Q: What does r2SCAN give for Pb3Nb5 (Cmmm)?
A: The density ρ is 11.10 g/cm³, the average distance from each atom to its closest neighbor is 2.923 angstrom, the cell length a is 8.981 angstrom, the cell parameter along the b axis is 9.566 angstrom, the c-axis lattice parameter is 3.784 angstrom and the mean distance between the lead site and the 12 closest atoms is 3.109 angstrom.

Q: What does r2SCAN give for La2NiGaC (P4/mmm)?
A: The density ρ is 6.505 g/cm³, the average distance from each atom to its closest neighbor is 2.463 angstrom, the cell length a is 5.433 angstrom, the c-axis lattice parameter is 3.618 angstrom and the mean distance between the gallium site and the 22 closest atoms is 3.758 angstrom.

Task: estimate the r2SCAN result for NbNi3 (Pm-3m).
Answer: density ρ 9.179 g/cm³, average distance from each atom to its closest neighbor 2.582 angstrom, cell length a 3.651 angstrom and mean distance between the nickel site and the 12 closest atoms 2.582 angstrom

Task: estimate the r2SCAN result for CrMo3 (Immm).
Answer: density ρ 9.626 g/cm³, average distance from each atom to its closest neighbor 2.656 angstrom, cell length a 3.086 angstrom, cell parameter along the b axis 4.364 angstrom, c-axis lattice parameter 8.704 angstrom and mean distance between the molybdenum site and the 14 closest atoms 2.848 angstrom